Computed values

At the LDA level, TaSi2C3 (11-20) [P3m1, No. 156] (9.5-Å-thick slab) shows a work function φ of 4.29 eV.
At the r²SCAN level, the (010) facet of MgCdZn2O4 (magnesium cadmium zinc oxide) [Amm2, No. 38] (11.8-Å-thick slab) shows a work function φ of 5.43 eV.